formula	symmetry	case	functional	surface energy [J/m2]
NaInO$_2$	No. 166	(10-14)-oriented surface	DFT (r2SCAN)	0.8